DFT results

Ir2CaB2 (space group Fddd, No. 70) by DFT (r2SCAN) -> occupation n_5d per Ir atom 8.0, normalized first moment of the occupied Ir 5d projected density of states about EF -3.84 eV, occupation n_2p per B atom 2.6, normalized first moment of the occupied B 2p projected density of states about EF -4.32 eV
Cu3B7O13Br (space group F-43c, No. 219) by hybrid DFT (HSE06) -> theoretical bandgap 3.13 eV
Zn2IrHf3 (space group P-3m1, No. 164) by DFT (r2SCAN) -> closest Hf–Zn contact distance 2.82 Å, closest Hf–Ir contact distance 2.83 Å
Co6MgAsP3 (space group P-6m2, No. 187) by DFT (r2SCAN) -> bulk modulus B0 196 GPa
In3BiNa4S8 (space group R-3m, No. 166) by DFT (r2SCAN) -> average partial charge on sodium by Bader partitioning 0.86 e, average partial charge on bismuth by Bader partitioning 1.40 e, average partial charge on indium by Bader partitioning 1.45 e, average partial charge on sulfur by Bader partitioning -1.15 e
TaSeBr (space group C2/m, No. 12) by r2SCAN+rVV10 -> ε2^inter(3 eV) 2.6, ε2^inter(5 eV) 6.3
GeS (space group R3m, No. 160) by hybrid DFT (HSE06) -> theoretical bandgap 0.62 eV; vs experiment: GeS (phase not stated): band gap = 1.65 eV (direct)
Tl2Ba3SrCu2HgO10 (space group I4mm) by r2SCAN+U -> closest Cu–O contact distance 1.93 Å, closest Hg–O contact distance 1.97 Å, closest Tl–O contact distance 1.99 Å, closest Sr–O contact distance 2.56 Å, closest Ba–O contact distance 2.70 Å
Hf3GeCN (space group P-3m1, No. 164) by DFT (r2SCAN) -> width of the hyperbolic region 0.00 eV, avg. Im ε_inter for λ from 800 to 2500 nm 43
In5Ag2La4 (space group P2/m, No. 10) by DFT (r2SCAN) -> total magnetic moment per atom 0.06 μ_B/atom
NpOCl (space group R-3m, No. 166) by hybrid DFT (HSE06) -> theoretical bandgap 2.32 eV
claudetite (As2O3) by r2SCAN+rVV10 shifted to the HSE06 gap -> direct absorption onset at α = 1 μm⁻¹ 4.21 eV, theoretical absorption threshold measured from the band-gap energy 0.24 eV, direct absorption onset at α = 10 μm⁻¹ 4.66 eV, α_dir(589 nm) 0.00 per μm, ideal solar cell efficiency for a 0.5 μm thick absorber with direct absorption only 0.0 %